Simulation summary

polar o-phase (Pca21) Hf0.5Zr0.5O2 (111) layer between two grounded Pt (111) contacts, 6 cation planes thick, ordered alloy, fcc Pt strained to fit the film, abrupt single-domain model, polarization counted from cubic fluorite, with 1/2 O added and 1/2 H added for each outermost cation at its top interface by RPBE on r²SCAN+rVV10 geometries (remark: not checked against measurements; an electrode reconstructed; such voltages were far off in lab checks, mostly with the wrong sign) => internal bias voltage at zero displacement field (top minus bottom electron barrier height) 0.41 V
polar Pca2_1 Hf0.5Zr0.5O2(001) slab between the Ti faces of two TiN(111) electrodes shorted together, 8 cation planes thick, ordered alloy, rock-salt TiN strained to fit the film, single domain, polarization counted from cubic fluorite, with Ge in place of all the outermost cations at its top interface by PBEsol on r²SCAN+rVV10 geometries (remark: not checked against measurements; an interface reacted; such voltages were far off in lab checks, mostly with the wrong sign) => internal bias voltage at zero displacement field (top minus bottom electron barrier height) 1.39 V
a shorted capacitor of polar (Pca21) Hf0.5Zr0.5O2 (001) between O-ended RuO2(100) electrodes, 8 cation planes thick, ordered alloy, rutile RuO2 strained to fit the film, abrupt single-domain model, polarization counted from cubic fluorite, with 1 O added for each outermost cation at its top interface by LDA on r²SCAN+rVV10 geometries (remark: not checked against measurements; carriers spilled into the film in r2SCAN+rVV10, so barriers and fields reflect a pinned band edge, not the interface; sensitive to spin; such voltages were far off in lab checks, mostly with the wrong sign) => internal bias voltage at zero displacement field (top minus bottom electron barrier height) 1.61 V
a shorted capacitor of polar (Pca21) ZrO2 (001) between W(110) electrodes, 8 cation planes thick, bcc W strained to fit the film, abrupt single-domain model, polarization counted from cubic fluorite, with 1/2 O removed and 1/2 F added for each outermost cation at its top interface by RPBE on r²SCAN+rVV10 geometries (remark: not checked against measurements; such voltages were far off in lab checks, mostly with the wrong sign) => internal bias voltage at zero displacement field (top minus bottom electron barrier height) -0.24 V
polar Pca2_1 HfO2(111) slab between the (0001) faces of two ruthenium electrodes shorted together, 6 cation planes thick, hcp Ru strained to fit the film, abrupt single-domain model, polarization counted from cubic fluorite, with 1/2 O removed and 1/2 N added for each outermost cation at its top interface by PBEsol on r²SCAN+rVV10 geometries (remark: not checked against measurements; such voltages were far off in lab checks, mostly with the wrong sign) => internal bias voltage at zero displacement field (top minus bottom electron barrier height) -0.18 V
parallel-plate capacitor of wurtzite-type AlN(0001) with both Pt(111) plates grounded, 8 cation planes thick, fcc Pt strained to fit the film, abrupt single-domain model, with 1 N removed and 1 O added for each outermost cation at its top interface by PBEsol on r²SCAN+rVV10 geometries (remark: not checked against measurements; an electrode reconstructed; such voltages were far off in lab checks, mostly with the wrong sign) => internal bias voltage at zero displacement field (top minus bottom electron barrier height) -1.56 V
T-phase (P4mm) PbTiO3 (001) layer between two grounded Al (001) contacts, 16 cation planes thick, ending in TiO2 below and PbO above, fcc Al strained to fit the film, abrupt single-domain model by RPBE on r²SCAN+rVV10 geometries (remark: not checked against measurements; carriers spilled into the film in r2SCAN+rVV10, so barriers and fields reflect a pinned band edge, not the interface; an electrode reconstructed; sensitive to the k-mesh; such voltages were far off in lab checks, mostly with the wrong sign) => internal bias voltage at zero displacement field (top minus bottom electron barrier height) 0.62 V
a shorted capacitor of polar (Pca21) ZrO2 (111) between Ru(0001) electrodes, 6 cation planes thick, hcp Ru strained to fit the film, abrupt single-domain model, polarization counted from cubic fluorite, with 1 O removed for each outermost cation at its top interface by TASK on r²SCAN+rVV10 geometries (remark: not checked against measurements; such voltages were far off in lab checks, mostly with the wrong sign) => internal bias voltage at zero displacement field (top minus bottom electron barrier height) -0.44 V